Calculated properties

formula; symmetry; case; method; result
Pd3Zn intermetallic; P6_3/mmc, #194; (0001) facet, 9.0 Å thin film; PBE; N(E) within ~0.2 eV of EF 1.049 states/eV per atom
C16 NiZr2; I4/mcm, #140; Fe-for-Ni substitution (Fe_Ni), on 1 of 8 sublattice sites; PET-OMat-S (machine-learned potential); energy of substitution 0.6 eV
PdNi3; Pmmm; -; SevenNet-0 (machine-learned potential); "Hill shear modulus 52.16 GPa; Young's modulus (Voigt–Reuss–Hill average) 144.1 GPa; Voigt-Reuss-Hill Poisson ratio ν_VRH 0.382; longitudinal acoustic velocity (polycrystalline average) 5.292 km s⁻¹; transverse elastic wave velocity in the polycrystal 2.315 km s⁻¹; Debye temperature from elastic wave velocities 339.5 K"
Nb4Ta2AsP5; Cm, #8; neutral Nb-on-Ta antisite defect (Nb_Ta) (site 2 of 2), 36-atom supercell; PBE; "mean outward displacement of first-shell atoms from the defect site -0.001 angstrom; largest displacement of a host atom 0.005 angstrom"
TiPtSi2 (titanium platinum silicide); Pmn2_1, #31; (100) facet, 3.6 Å thin film; PET-OMAD-S (machine-learned potential); E_surf 1.5 J/m²
Pb6S5Se; P2/m; -; BLYP; computed bandgap 0.6 eV
Sn4Zn4SbP7; P1, #1; -; r²SCAN; E_f -0.2 eV/atom
CoNi2Al3 intermetallic; P-3m1, #164; (10-10) facet, 17.5 Å thin film; PBE; N(E) within ~0.2 eV of EF 0.640 states/eV per atom
zinc-blende BiGa; F-43m, #216; (110) facet, 4.5 Å thin film; r²SCAN+rVV10; ionisation energy 4.5 eV
Bi3SbSeTe5; Cm; sheet, 2 layers; LDA; electron effective mass m* 0.09 m_e
α-ReCsO4; I4_1/amd, #141; (001) facet, 11.0 Å thin film; SevenNet-0 (machine-learned potential); E_surf 0.1 J/m²
Bi2SbGaTe6; Cm; sheet, 1 layer; r²SCAN+rVV10; computed bandgap 0.4 eV
MgZnO2 (magnesium zinc oxide); P3m1, #156; (11-20) facet, 4.9 Å thin film; PBE; electron affinity χ 3.5 eV
ZnHgSSe; P3m1, #156; (11-20) facet, 6.0 Å thin film; HSE06; electron affinity χ 3.8 eV
Mg2CdZnO4 (magnesium cadmium zinc oxide); Amm2, #38; (010) facet, 16.0 Å thin film; r²SCAN; computed bandgap 1.3 eV
tistarite (Ti2O3); -; (0001) facet, 6.9 Å thin film; PBEsol; "mean distance to the closest neighbouring atom 1.910 angstrom; z_max − z_min of the slab's atomic positions 5.533 angstrom; shortest nearest-neighbor distance 1.818 angstrom"